Simulation summary

Formula, Space group, Functional, Remark, Formation energy [eV per atom], measured
Sc2S3 (discandium trisulfide), Fddd, rev-vdW-DF2, doubtful: it includes the strain energy of another functional's geometry, -2.1, formation enthalpy -1171.5 kJ/mol (298 K)